Calculated properties

| formula | space group | case | theory | result |
|---|---|---|---|---|
| Ba2CaMoO6 | C2/m | neutral Ba vacancy, 30-atom cell | r2SCAN | total spin magnetic moment of the cell 2 μB; maximum local spin moment 0.738 μB |
| W4MoS7Se3 | Cm | sheet, 1 layer | r²SCAN+D3(BJ) | ΔEf -0.81 eV per atom |